Simulation summary

LAK on r2SCAN geometries gives an O atom (neighbours Zn at 1.96 Å (which has 4 O), In at 2.18 Å (4 O), In at 2.19 Å (3 O), In at 2.22 Å (5 O); 3.36 Å from the defect) at an O vacancy holding one H (charge 0; as H on metal; the missing O was bonded to 2 In and 1 Zn; nearest metals In at 1.9 Å, In at 2.2 Å, Zn at 2.4 Å, Ga at 3.4 Å and Ga at 3.6 Å) in InGaZnO₄ in the amorphous state (remark: not checked against measurements; a learned potential made the glass; it may ionize in a larger cell; this form is never the stable one in HSE06) an isotropic ¹⁷O hyperfine coupling of -99.0 MHz, a principal ¹⁷O hyperfine value (smallest in size) of -87.0 MHz, a principal ¹⁷O hyperfine value (middle in size) of -88.0 MHz and a principal ¹⁷O hyperfine value (largest in size) of -121 MHz.